Computed values

Q: What does r2SCAN+rVV10 give for a single adsorbed Cu atom on Cu(111) surface-alloyed with Si to 25% of the top layer (remark: not checked against measurements; the added element's arrangement is assumed)?
A: The ΔE_hop, easy direction is 0.224 eV.

Q: What does r2SCAN+rVV10 give for a single Mo adatom on Ta(110) with W in a quarter of its top layer (remark: not checked against measurements; the added element's arrangement is assumed)?
A: The ΔE_hop, easy direction is 1.220 eV.

Task: estimate the GGA-PBEsol result for a single Cu adatom on W(110) covered by one pseudomorphic Mo layer (remark: not checked against measurements; the added element's arrangement is assumed).
Answer: ΔE_hop, easy direction 0.262 eV

Q: What does RPBE give for a single Ru adatom on Mo(110) with Al in a quarter of its top layer (remark: not checked against measurements; the added element's arrangement is assumed)?
A: The ΔE_hop, easy direction is 0.885 eV.

Q: What does r2SCAN+rVV10 give for an isolated Ru adatom on the clean, Ti-terminated TiN(111) surface (remark: this method missed its lab check on barriers; the program warned about an electronic state; the slab's magnetism may be an artefact)?
A: The ΔE_hop, easy direction is 0.306 eV.

Q: What does HSE06//r2SCAN+rVV10 give for a single Ru adatom on clean α-Al₂O₃(0001) (remark: the same calculation in r2SCAN+rVV10 missed its lab check on barriers; assumes that the spin changes freely along the path; functionals disagree on its spin)?
A: The ΔE_hop, easy direction is 0.270 eV.

Task: estimate the GGA-PBEsol result for an individual Cu adatom on Ru(0001) at +3% (tensile) in-plane biaxial strain (remark: not checked against measurements).
Answer: ΔE_hop, easy direction 0.159 eV

Q: What does rev-vdW-DF2 give for a Mo monomer on bare InP(110) (remark: the same calculation in r2SCAN+rVV10 missed its lab check on barriers; the adatom is metastable, as it's lower once it enters or rearranges the surface; it may sink or react before it hops; it lies within the top layers, so is no ordinary adatom; assumes that the spin changes freely along the path; functionals disagree on its spin)?
A: The ΔE_hop, easy direction is 1.129 eV and the activation energy for surface diffusion by hopping, second-lowest-barrier direction is 2.123 eV.